{"compound": "B4N3P", "space_group": "R-3m", "system": "freestanding sheet, 3 layers thick", "method": "HSE06@PBE", "remark": "doubtful", "valence band maximum below the vacuum level [eV]": 6.52}